DFT results

Calculations on a nanosheet of In6Te3SeS2 with MACE-MPA-0 (machine-learned potential) yield a mixing enthalpy ΔH_mix with respect to In2TeSe and In2TeS in the same 2D structure of 1.842 meV/atom.